Task: estimate the transition-state theory on HSE06-D3(BJ)//r2SCAN+rVV10 result for the reaction Mo(CO)6 → Mo(CO)5* + CO at a full inhibitor layer of methanethiol (bound by MeSH + OH* → CH3S* + H2O; 4.5 per nm²) on amorphous Al$_{2}$O$_{3}$ with 7.2 OH/nm² (in-plane cell area 1.11 nm², pressure of the gas 10 Pa) (remark: not checked against measurements; from a constrained structure, not a true saddle; one patch of a glass that a learned potential made; the slab has a lower form; with estimated vibrations).
Answer: log10[k(250 °C)/s⁻¹] for the adsorbed precursor state reacting -15.5

Q: What does r2SCAN give for an O atom (bonded to 3 In; 3.18 Å from the defect) at interstitial H (charge +1; as a hydroxyl; nearest metals In at 2.8 Å, In at 2.8 Å, Ga at 2.8 Å, In at 2.9 Å and Ga at 2.9 Å) in low-density amorphous structure of InGaZnO$_{4}$ at 4.75 grams per cubic centimetre (remark: not checked against measurements; a learned potential made the glass; without the cell's charged background, about 0.2 eV higher per unit of positive charge; with the core hole its sign may differ)?
A: The initial-state O 1s binding energy relative to the average for oxygen in the defect-free film is 0.02 eV and the initial-state O 1s core-level binding energy shift relative to the same atom in the defect-free structure is 0.15 eV.

Q: What does r2SCAN on r2SCAN+rVV10 geometries give for one NH3 molecule in SiOCN glass (H atomic fraction 11%, model stoichiometry Si$_{40}$O$_{40}$N$_{18}$C$_{10}$H$_{14}$) (most stable location in one simulation box, center-to-nearest-atom distance in undisturbed glass: 2.4 Å, shortest contact: H···O 2.04 Å) (remark: not checked against measurements; the glass is a bond-switching model)?
A: The E$_{sol}$ (vs. free gas, < 0 if bound) is -0.57 eV.

Task: estimate the RPBE on r2SCAN+rVV10 geometries result for a shorted capacitor of polar (Pca21) Hf0.5Zr0.5O2 (111) between Ru(0001) electrodes (6 cation planes thick, ordered alloy, hcp Ru strained to fit the film, abrupt single-domain model, polarization counted from cubic fluorite, with 1/2 F added for each outermost cation at its top interface, polarized toward the top interface) (remark: not checked against measurements).
Answer: out-of-plane electric field E$_{z}$ inside the film (negative if antiparallel to P) 1.6 MV/cm

Q: What does r2SCAN give for an H atom (neighbours Zn at 1.91 Å (which has 3 O), In at 1.94 Å (5 O); nearest O at 2.63 and 2.66 Å) at an O vacancy holding one H (charge +1; as H on metal; the missing O was bonded to 3 In and 1 Zn; nearest metals Zn at 2.0 Å, In at 2.2 Å, In at 2.5 Å, In at 2.5 Å and In at 3.6 Å) in amorphous phase of In-Ga-Zn-O with 3:1:2 cation stoichiometry (remark: such values missed their lab check, which had only other elements; a learned potential made the glass)?
A: The ²H C_Q is 0.040 MHz and the asymmetry η$_{Q}$ of the quadrupole coupling tensor is 0.12.

Q: What does a collision-limit estimate on ωB97M-V//PBE0-D3(BJ) give for the gas-phase reaction Sc(iPr-fmd)3 → Sc(iPr-fmd)2 + iPr-fmd (iPr-fmd: N,N'-diisopropylformamidinato) (remark: not checked against measurements)?
A: The log10 of the upper-bound first-order rate constant (s⁻¹) in the high-pressure limit at 200 °C is -29.7, the log10 of the upper-bound first-order rate constant (s⁻¹) in the high-pressure limit at 300 °C is -20.5 and the log10 of the upper-bound first-order rate constant (s⁻¹) in the high-pressure limit at 400 °C is -14.0.

Q: What does rev-vdW-DF2 give for the reaction Ru(tmm)* + O* → Ru(CH2C(CH)CH2)* + OH* on Ru(10-15) (tmm: trimethylenemethane)?
A: The C–H distance in the transition state, breaking bond is 1.53 Å, the d(H–O) at the transition state for the incipient bond is 1.22 Å, the magnitude of the imaginary vibrational wavenumber at the saddle point, slab kept rigid is 1490 cm-1, the net Bader charge of the adsorbate at the transition state is -1.09 e and the zero-point energy correction to the forward activation energy is -0.14 eV.

Task: estimate the transition-state theory on r2SCAN+rVV10 result for the etch step (*O)3SiF + COF2(g) → (*O)2SiF2 + *OCOF (COF2 breaking the Si-O back bond) on amorphous SiO$_{2}$ with a surface OH density of 4.1 nm⁻² (fourfold-coordinated Si, initially 1.58 Å from F and 1.60/1.61/1.63 Å from its O neighbors, 1.63 Å bond dissociates, 1.45 nm² simulation cell) (remark: this method missed its lab check on barriers; one patch of a glass that a learned potential made; one site of one small amorphous model; the reference surface relaxed to a lower form; the surface is metastable, as it has a lower form).
Answer: log10 of the rate of passage through the TS in s⁻¹ per free site from the gas-phase reactant at 1 Torr and 25 °C -22.9, log10 of the rate of passage through the TS in s⁻¹ per free site from the gas-phase reactant at 1 Torr and 250 °C -12.9, log10 of the rate of passage through the TS in s⁻¹ per free site from the gas-phase reactant at 1 Torr and 600 °C -7.3, decadic logarithm of the barrier-crossing rate constant in s⁻¹ from the adsorbed state at 25 °C -20.0, decadic logarithm of the barrier-crossing rate constant in s⁻¹ from the adsorbed state at 250 °C -6.8 and decadic logarithm of the barrier-crossing rate constant in s⁻¹ from the adsorbed state at 600 °C 0.3

Q: What does LDA give for Al$_{0.75}$Sc$_{0.25}$N (wurtzite), Ca content 2.08% and Hf content 2.08% of cation sites (relaxed lattice parameters and positions (zero stress), one Al$_{34}$Sc$_{12}$HfCaN$_{48}$ SQS, no configurational averaging)?
A: The ε$_{⊥}$^S (static, E ⊥ c) is 9.63 and the low-frequency dielectric constant for E ∥ c, clamped cell is 12.99.

Q: What does r2SCAN ΔSCF on r2SCAN+rVV10 geometries give for an O atom (in C2CoNO3; bonded to C, and to Ru of the surface) of reacted Co(CO)3(NO) (split into C2CoNO3 (on Al and Ru) and CO (on Ru)) on bare RuAl (110) substrate (adsorbate coverage of 1.00 per nm²) (remark: not checked against measurements; other products may be lower)?
A: The BE(O 1s) + Φ(adsorbate-free surface) − BE(O 1s, O bonded to C in Co(CO)$_{3}$(NO) gas) is -4.47 eV, the initial-state contribution to the O 1s core-level shift relative to O bonded to C in gas-phase Co(CO)$_{3}$(NO), with the work function of the adsorbate-free surface added is -1.04 eV and the O 1s core-level shift minus its initial-state part, both relative to O bonded to C in gas-phase Co(CO)$_{3}$(NO) and with the adsorbate-free surface work function added is -3.43 eV.

Q: What does ωB97X-D3(BJ) give for gaseous RuCl2Br2⁺ (doublet, cation of: dibromodichlororuthenium)?
A: The charge on the Ru atom from Hirshfeld population analysis (HPA) is 0.57 e, the Hirshfeld net atomic charge on each chlorine is 0.07 e, the Hirshfeld net atomic charge on each bromine is 0.15 e, the Hirshfeld spin population on the Ru atom is 0.59, the Hirshfeld spin population per Cl atom is 0.09 and the Hirshfeld spin population per Br atom is 0.11.

Q: What does r2SCAN+rVV10 give for the band of the symmetric Ge-H stretch of GeH3 bonded to Ge (2 modes per cell) at the reacting site after the step Ge2H6(g) → GeH3* + GeH3* (at the two atoms of one dimer (bare Ge and bare Ge)) on otherwise H-covered Si(001)-2×1 (2.4 nm² cell) (remark: the product may have lower forms)?
A: The ω$_{harm}$ (intensity-weighted mean) is 2120 cm-1, the 0→1 transition wavenumber (Morse oscillator estimate) is 2043 cm-1 and the harmonic wavenumber after deuteration (H → D) is 1503 cm-1.

Q: What does r2SCAN+rVV10 give for polar orthorhombic (Pca21) ZrO$_{2}$ with Sc on 12.5% of the cation sites and Nb on 12.5% of the cation sites (relaxed lattice parameters and positions (zero stress), one Zr$_{24}$Sc$_{4}$Nb$_{4}$O$_{64}$ SQS, no configurational averaging) (remark: not checked against measurements)?
A: The ε$_{∞}$ (mean) is 5.21.

Q: What does r2SCAN give for B segregant at the O-terminated Rh(111)/SiO$_{2}$(0001) coincidence interface (SiO$_{2}$ as α-quartz) (one impurity atom per 0.81 nm², near-coincidence match of 13:4 surface cells, in-plane rotation 13.9°, misfit accommodated by straining SiO$_{2}$ -1.5% and -1.5%) (remark: not checked against measurements; an idealized interface, with no sites tried inside the SiO2)?
A: The minimum segregation energy over all sites, relative to an interstitial site in bulk Rh (negative if bound) is -2.03 eV.

Task: estimate the dielectric-dependent range-separated hybrid r2SCAN result for the in-layer N interstitial defect in free-standing ML 2H-WS$_{2}$.
Answer: favoured charge state q for E$_{F}$ in the middle of the gap 0.00 e, maximum stable charge state 1 e and q$_{min}$ (stable charge states) -1 e

Q: What does r2SCAN give for Au on Ge's site in diamond-cubic Ge (Fd-3m) (remark: the spin is unsure)?
A: The no. of unpaired e⁻ (charge +1) is 0.0, the no. of unpaired e⁻ (charge 0) is 1, the no. of unpaired e⁻ (charge -1) is 0.0 and the local magnetic moment on the Au atom in charge state 0, within its PAW sphere is 0.13 μ_B.

Task: estimate the scalar-relativistic ωB97M-V result for an isolated system of one neutral nitrogen atom and one neutral strontium atom (lowest potential curve found, separated-atom asymptote set to zero) (remark: not checked against measurements).
Answer: energy relative to the separated atoms at R = 0.15 Å 8889.2 eV, energy relative to the separated atoms at R = 0.2 Å 5171.8 eV, energy relative to the separated atoms at R = 0.25 Å 3351.4 eV, energy relative to the separated atoms at R = 0.3 Å 2234.4 eV, energy relative to the separated atoms at R = 0.35 Å 1529.0 eV and energy relative to the separated atoms at R = 0.4 Å 1077.6 eV

Q: What does HSE06 give for the Ga vacancy in GaAs (charge -1, spin 1, about C3v symmetry, nucleus: Ga with 4 As at 2.46 to 2.48 Å, 2.46 Å from the atom with the most spin, mean of 6 alike) (remark: probably depends on the cell's size)?
A: The spin-up minus spin-down electron count in the atom's Voronoi cell is 0.024 electrons, the s-projected spin magnetization within the atom's PAW sphere is -0.001 electrons, the PAW-sphere p spin population of the atom is 0.014 electrons and the d-orbital spin population in the atom's PAW sphere is 0.007 electrons.

Task: estimate the PBE0-D3(BJ)//ωB97X-D3(BJ) result for the gas-phase dissociative electron attachment e⁻ + ZnCl(OPh) → ZnCl⁻ + OPh (remark: not checked against measurements).
Answer: thermodynamic threshold energy at 0 K 0.69 eV

Task: estimate the scalar-relativistic r2SCAN result for an isolated pair of neutral Sb and Cs atoms (lowest electronic state found, the interaction energy over the bare nuclei's repulsion) (remark: not checked against measurements).
Answer: screening function of the repulsive pair potential at 0.35 Å 0.0868, screening function of the repulsive pair potential at 0.4 Å 0.0696, screening function of the repulsive pair potential at 0.45 Å 0.0562, screening function of the repulsive pair potential at 0.5 Å 0.0461, screening function of the repulsive pair potential at 0.6 Å 0.0308 and screening function of the repulsive pair potential at 0.7 Å 0.0215

Task: estimate the transition-state theory on rev-vdW-DF2//r2SCAN+rVV10 result for the reaction Ru(EtCp)(NC4H4) → RuC11H13N(H)* (in which the surface's O-H bond parts, with what it took from the surface in brackets; Ru(EtCp)(NC4H4) = (ethylcyclopentadienyl)(pyrrolyl)ruthenium) on amorphous Ta2O5 with 4.7 OH per nm² (1.27 nm² cell, gas at 10 Pa) (remark: this method missed its lab check on sticking probabilities; no saddle was found; one patch of a glass that a learned potential made; the path is probably at a poor site; the product can fall back, so it assumes a further step that takes 1 s; the slab has a lower form).
Answer: log10 of net reaction events per site per second at 150 °C, disregarding competing reactions -2.4, log10 of net reaction events per site per second at 250 °C, disregarding competing reactions -2.1, log10 of net reaction events per site per second at 350 °C, disregarding competing reactions -3.2 and log10 of net reaction events per site per second at 450 °C, disregarding competing reactions -4.8

Q: What does scalar-relativistic r2SCAN give for an isolated system of one neutral potassium atom and one neutral nickel atom (lowest state found, V(r)/(Z_1Z_2e²/4πε_0r)) (remark: not checked against measurements)?
A: The screening function of the repulsive pair potential at 1.8 Å is 0.000138, the screening function of the repulsive pair potential at 2 Å is -1.23e-05 and the screening function of the repulsive pair potential at 2.2 Å is -0.000216.

Task: estimate the ωB97M-V//r2SCAN+rVV10 result for the reaction O-TiCl3* + H2O → O-TiCl2(OH)* + HCl (co-reactant's ligand exchange; following O-H* + TiCl4 → O-TiCl3* + HCl; the grafted Ti is bonded to one O and one OH of the surface) on anatase TiO$_{2}$(001) surface hydroxylated with 4.7 singly coordinated (terminal) OH per nm² (periodic surface cell, 1.28 nm²) (remark: r2SCAN+rVV10 missed its lab check on barriers; a higher saddle may lie on the way; the barrier may be largely the molecule's release from another site).
Answer: ΔE‡ (from the adsorbed state) 0.99 eV and E$_{TS}$ − E(separated reactants) 0.00 eV

Q: What does r2SCAN+rVV10//rev-vdW-DF2 give for cyclo-CH$_{2}$CH$_{2}$CH$_{2}$CH$_{2}$CHCH adsorbed on Ir(111) (remark: the same calculation in rev-vdW-DF2 missed its lab check)?
A: The binding energy to the surface (negative if bound) is -1.71 eV and the formation energy (reference species: CH$_{4}$(g), H$_{2}$(g)) is 4.20 eV.

Task: estimate the r2SCAN+SOC + Boltzmann transport with a constant mean free path result for Nb$_{2}$C (Pnma) (r2SCAN-relaxed structure, b < c < a) (remark: not checked against measurements).
Answer: transverse ordinary magnetoresistance Δρ/ρ$_{0}$ (three-axis mean, B × mean free path = 100 T·nm) 3.4 %, transverse ordinary magnetoresistance Δρ/ρ$_{0}$ (three-axis mean, B × mean free path = 1000 T·nm) 88 %, relative resistivity change from orbital motion in a longitudinal magnetic field, averaged over three axes at Bℓ = 100 T nm 1.3 % and relative resistivity change from orbital motion in a longitudinal magnetic field, averaged over three axes at Bℓ = 1000 T nm 23 %

Task: estimate the r2SCAN+rVV10 result for AlN (wurtzite), Ca content 16.7% and Zr content 16.7% of cation sites ((0001) monodomain film, in-plane biaxial strain 0%, a single quasi-random Al$_{32}$Ca$_{8}$Zr$_{8}$N$_{48}$ configuration).
Answer: clamped-ion piezoelectric stress constant e33 -0.53 C/m², internal-relaxation part of the piezoelectric stress coefficient e33 2.33 C/m² and clamped-ion elastic constant C33 365 GPa

Task: estimate the HSE06 result for Pt on the W site in 2H-WSe$_{2}$ (P6$_{3}$/mmc) (remark: spin-orbit coupling matters here, and is left out; less sure for a partly filled d or f shell; a charge may not be stable).
Answer: (-1/-2) CTL above the VBM 1.42 eV and (-1/-2) CTL below the CBM 0.09 eV

Task: estimate the r2SCAN+rVV10//rev-vdW-DF2 result for adsorbed CH$_{2}$C(CH$_{2}$)N on NiSi(111) (mixed Ni/Si termination, 13.0 Si/nm² preadsorbed) (cell cross-section 1.16 nm^2) (remark: the same calculation in rev-vdW-DF2 missed its lab check on clean surfaces; the surface itself rearranges).
Answer: weakening of adsorption relative to the clean surface (positive if weaker) 0.66 eV

Task: estimate the HISS result for interstitial H near the interface of SiO$_{2}$ on Si$_{0.5}$Ge$_{0.5}$(001) strained to Si (2.1 Å into the Si0.5Ge0.5 from interface 1, bonded to 2 Si at charge +1, bonded to 1 Si at charge -1, Fermi level at the VBM of Si0.5Ge0.5, against H2 molecules) (remark: one site in one model; not checked against measurements).
Answer: formation energy for a defect charge of +1 0.82 eV

Q: What does HSE06 on r2SCAN geometries give for 4H-SiC (P63mc) at a substitutional Al doping level of 7.6×10²⁰/cm³ (1.56% of C lattice sites) (charge-neutral periodic doping, hexagonal site bonded to 4 silicon atoms, cell fixed to the undoped r2SCAN lattice, dopant site symmetry 3m, no spin-orbit interaction) (remark: not checked against measurements)?
A: The calculated undoped host band gap is 3.136 eV.

Q: What does RPBE//rev-vdW-DF2 give for Rh(CH$_{3}$C(O)CHC(CH$_{2}$)O)(C$_{2}$H$_{4}$)$_{2}$* → Rh(C$_{2}$H$_{4}$)$_{2}$* + CH$_{3}$C(O)CHC(CH$_{2}$)O* on Rh(111) (remark: this method puts whole depositions too far uphill)?
A: The ΔE of reaction with adsorbates at infinite separation is -0.23 eV.

Task: estimate the collision theory for hard spheres 5 Å across result for the gas-phase reaction Hf(N(CH3)2)3Cp + Si(OH)(NH2)3 → Hf(OSi(NH2)3)(N(CH3)2)2Cp + HN(CH3)2 (second reactant: a molecular model of a silanol on nitride; surface modeled: silicon nitride) (remark: not checked against measurements; no saddle was found, and the real rate may be far lower).
Answer: log10 of an upper limit on the rate constant (cm³ molecule⁻¹ s⁻¹) at 100 °C in the high-pressure limit -9.6, log10 of an upper limit on the rate constant (cm³ molecule⁻¹ s⁻¹) at 200 °C in the high-pressure limit -9.5, log10 of an upper limit on the rate constant (cm³ molecule⁻¹ s⁻¹) at 300 °C in the high-pressure limit -9.5 and log10 of an upper limit on the rate constant (cm³ molecule⁻¹ s⁻¹) at 400 °C in the high-pressure limit -9.5